Simulation summary

r2SCAN meta-GGA run on Σ5 (210)[001] symmetric tilt grain boundary in bcc Nb finished: shortest Nb-Nb contact = 2.58 Å